We ran r2SCAN+SOC on Mn substituting for In in zinc-blende InAs (F-43m) (25% Mn) and found that its net spin magnetization integrated over the cell is 4.005 Bohr magnetons, its largest atomic spin magnetic moment is 4.045 Bohr magnetons and its maximum on-site orbital magnetic moment (absolute value) is 0.008 Bohr magnetons.